Simulation summary

## bare GaAs(110), N atom (in FN; bonded to F, and to As and Ga of the surface) of reacted NF3 (split into FN (on As and Ga) and 2 × F (on Ga)), coverage 0.74 per nm²
HSE06 ΔSCF on r2SCAN+rVV10 geometries results
remark: its lab check passed, but had no case like this; other products may be lower; less sure, as electrons probably drifted into a level that the hole pulls down
BE(N 1s) relative to E<sub>vac</sub> of the surface prior to adsorption (single-line experimental calibration): 404.21 eV

## amorphous InGaZnO<sub>4</sub> with a surface OH density of 6.9 nm⁻², N atom (in C12H29N3Ta; bonded to 2 C and Ta, and to Ga of the surface) of the adsorbed product of the step O-H* + Ta(NtBu)(NEt2)3 → O-Ta(NtBu)(NEt2)2* + HNEt2, coverage 0.86 per nm²
HSE06 ΔSCF on r2SCAN+rVV10 geometries results
remark: its lab check passed, but had no case like this; one small patch, and a learned potential made the glass; the surface is metastable, as it has a lower form; the product may have lower forms
BE(N 1s) relative to E<sub>vac</sub> of the surface prior to adsorption (single-line experimental calibration): 403.43 eV